Simulation summary

m-HfO$_2$, lutetium replacing hafnium paired with zirconium replacing hafnium (Lu$_\text{Hf}$–Zr$_\text{Hf}$), charge 0, spin 1/2, about C1 symmetry, nucleus: Hf with 7 O at 2.04 to 2.21 Å, 2.21 Å from the atom with the most spin
functional: PBEsol on HSE06 geometries
remark: the isotropic part lacks core polarization
A$_{iso}$(¹⁷⁷Hf): -10.4 MHz
dipolar ¹⁷⁷Hf hyperfine coupling constant T (A∥ = a$_{iso}$ + 2T): -0.34 MHz

low-cristobalite SiO$_2$(101) (single-silanol coverage: 4.9 nm⁻²), band of the Si-O stretch of OH bonded to Si (mixed with the bend of OH bonded to Si; motion of the slab's own bonds; 6 modes per cell) at the reacting site before the step O-H* + HfCp2Me2 → O-Hf(C5H5)2Me* + CH4, 1.6 nm² surface cell
functional: r2SCAN+rVV10
remark: not checked against measurements
I$_{IR}$ per cell (E ⊥ surface): 470 km/mol